DFT results

Within hybrid DFT (HSE06), monoclinic Zn$_{2}$WO$_{4}$(001) surface (space group No. 15) (6.5 Å film) (remark: doubtful: the cells may differ in a second way, such as a distortion that only some of them made, so their differences needn't come from the stated change) is found to have an electron affinity of 2.90 eV. Within HSE06+D3(BJ), a sheet of InSb3S2Te4 (space group P1) (1 layer) is found to have an electron affinity of 4.75 eV. Within hybrid DFT (HSE06), the (311) surface of auricupride (AuCu$_{3}$) (6.7 Å film) is found to have a workfunction of 4.41 eV. Indium-site zinc (Zn$_\text{In}$) in Heusler HfAu$_{2}$In (1 in 8) was studied in rev-vdW-DF2, where its DOS within ~0.4 eV of E$_{F}$ equals 0.289 states/eV per atom.